RPBE//rev-vdW-DF2 run on the reaction CHCHCCHCHC* → CHCHCCHCH* + C* on Rh(100) (remark: not checked against measurements) finished: ΔEr (each adsorbed species calculated separately) = -0.56 eV
r2SCAN+rVV10//rev-vdW-DF2 run on surface reaction CH₃CCH(ads) + O(ads) → CH₂CCH(ads) + OH(ads) on Ir(100) (remark: not checked against measurements) finished: ΔEr (each adsorbed species calculated separately) = -0.30 eV